GGA-PBE gives Hf2SnSiO8 (I-4m2) (remark: doubtful: the cell and its end members may not have kept one structure) a formation energy referenced to the I41/amd phases of HfSiO₄ and HfSnO₄ of 33.06 meV atom⁻¹.